{"compound": "Sc3Pd2AuSiSb2", "space_group": "Imm2, orthorhombic", "method": "DFT-PBEsol", "incompressibility [GPa]": 111}